DFT results

Crystal	Space group	Method	Heat of formation [eV/atom]
Ge5Si3Sn2	R3m	rev-vdW-DF2	0.09
MgZn2SeTe2	Imm2	r²SCAN	-0.83
Ge2NiY	R-3m	LDA	-0.75
Ti4Si3Ge	C2/m	PBEsol	-0.60